Calculated properties

When Ir on Ba's site in tetragonal BaTiO3 (space group P4mm) (in the growth that favours it most, with chemical potentials relative to the elements of 0 eV for Ir and -5.45 eV for Ba) is calculated with r2SCAN with HSE06 band edges (remark: the perfect host is probably unstable at 0 K; an unsure finite-size correction; not checked against measurements), the formation energy at the VBM for charge state +5 is -3.22 eV.
We ran r2SCAN+rVV10 with HSE06 band edges + a polaron self-interaction correction on a Sc<sub>Mg</sub> center in cubic Cd1 Mg3 Te4 (space group #215) (ordered alloy, at the chemical-potential limit that minimizes the defect formation energy, μ_Sc = -2.06 eV and μ_Mg = -1.02 eV referenced to the elements) (remark: not checked against measurements) and found that its formation energy at the VBM for charge state 0 is 1.27 eV.
When a Cu<sub>i</sub> center in cubic Mg1 Se4 Zn3 (space group #215) (ordered alloy, at the chemical-potential limit that minimizes the defect formation energy, μ_Cu = 0 eV referenced to the element) is calculated with r2SCAN with HSE06 band edges (remark: a lower state may be missing; not checked against measurements), the formation energy at the VBM for charge state +1 is -0.18 eV and the formation energy with the Fermi level at midgap is 1.14 eV.
We ran HSE06 on a W<sub>i</sub> center in cubic perovskite strontium titanium oxide (Δμ<sub>i</sub> = 0 for all elements, relative to the elemental phases) (remark: a lower state may be missing; a hybrid suits this metal reservoir poorly; not checked against measurements) and found that its formation energy at the VBM for charge state +3 is -1.27 eV.
We ran r2SCAN with HSE06 band edges on a W<sub>i</sub> center in cubic Al3 In1 P4 (space group #215) (ordered alloy, at the chemical-potential limit that minimizes the defect formation energy, μ_W = -0.09 eV referenced to the element) (remark: a lower state may be missing; the defect may not keep this charge in a larger cell; not checked against measurements) and found that its formation energy at the VBM for charge state -1 is 7.41 eV.
When interstitial Pd in ZrSiO4 (space group I41/amd) (in the growth that favours it most, with chemical potentials relative to the elements of 0 eV for Pd) is calculated with r2SCAN with HSE06 band edges (remark: a lower state may be missing; not checked against measurements), the formation energy at the VBM for charge state +2 is -0.50 eV, the formation energy at the VBM for charge state +1 is 1.84 eV, the formation energy at the VBM for charge state 0 is 5.25 eV, the formation energy at the VBM for charge state -1 is 10.95 eV, the formation energy at the VBM for charge state -2 is 15.96 eV and the formation energy at the VBM for charge state -3 is 22.33 eV.
When Re on Pb's site in tetragonal PbTiO3 (space group P4mm) (in the growth that favours it most, with chemical potentials relative to the elements of 0 eV for Re and -0.23 eV for Pb) is calculated with r2SCAN with HSE06 band edges (remark: not checked against measurements), the formation energy at the VBM for charge state +5 is -3.25 eV, the formation energy at the VBM for charge state +4 is -3.36 eV, the formation energy at the VBM for charge state +3 is -1.94 eV, the formation energy at the VBM for charge state +2 is -0.20 eV, the formation energy at the VBM for charge state 0 is 3.63 eV and the formation energy at the VBM for charge state -1 is 5.52 eV.
We ran r2SCAN with HSE06 band edges on a Pd<sub>i</sub> center in HZO (HfZrO<sub>4</sub>) (space group #4) (ordered alloy, at the chemical-potential limit that minimizes the defect formation energy, μ_Pd = 0 eV referenced to the element) (remark: a lower state may be missing; not checked against measurements) and found that its formation energy at the VBM for charge state +3 is -1.26 eV, its formation energy at the VBM for charge state +2 is -0.03 eV, its formation energy at the VBM for charge state +1 is 2.50 eV, its formation energy at the VBM for charge state 0 is 5.28 eV, its formation energy at the VBM for charge state -1 is 10.05 eV and its formation energy at the VBM for charge state -2 is 14.01 eV.